## HfF$_4$(100) facet, reaction Hf(CO)2* + 4 F* → Hf vacancy + HfF4(CO)2(g) at a top Hf atom (originally bonded to 6 F), 1.52 nm² slab cell
r2SCAN+rVV10 results
remark: not checked against measurements
E$_{des}$ of the etch product: 3.94 eV

## bare a-InGaZnO$_4$, C atom (in CH3; bonded to 3 H, and to In of the surface) of reacted ZnMe2 (split into CH3Zn (on O) and CH3 (on In)), surface coverage 0.86 nm⁻²
PBEsol ΔSCF on r2SCAN+rVV10 geometries results
remark: its lab check passed, but had no case like this; one small patch, and a learned potential made the glass; other products may be lower
C 1s XPS peak position on a binding-energy scale zeroed at the adsorbate-free surface's vacuum level and calibrated with one measured line: 289.68 eV

## organosilicate glass (SiCOH) with two methyl groups to three Si (modelled as Si27C18O45H54), reaction Si-O + HF → Si-F + H-O of one molecule with one Si-O bond, at one 1.64 Å bond picked for a low product, with the attacked Si bonded to 3 O and 1 C, and the leaving O to 2 Si at an angle of 134° to the bond, in the product
r2SCAN+rVV10 results
remark: the glass is a bond-switching model
Bader effective charge of the Si being attacked: 3.15 e
q$_{Bader}$(leaving O): -1.47 e
q$_{Bader}$(F of the molecule): -0.87 e
QTAIM charge of the transferred H atom: 0.66 e

## polar orthorhombic (Pca21) HfO2 with Si on 3.12% of the cation sites and uncompensated vacancies on 1.56% of the O sites, stress-free, one quasi-random Hf31SiO63 cell, uniform polarization reversal through the tetragonal structure
DFT-PBEsol results
remark: not checked against measurements
transition-state energy for polarization switching, relative to the initial polar state: 54.7 meV per formula unit
energy of the polarization-reversed state with respect to the starting state, for a fixed dopant arrangement: 12.9 meV per formula unit
spontaneous polarisation along c, taken as half the switched charge: 50.9 μC/cm²